{"formula": "TaMo2Si6(110) surface", "sg": "C2/m", "case": "8.5 Å film", "xc": "DFT-LDA", "work function [eV]": 4.9}